Calculated properties

With DFT-r2SCAN, we obtain for the (100) surface of Ta4N5 (I4/m) (3.4 Å film) a density of states within about 0.2 eV of the Fermi level of 0.264 states/eV per atom.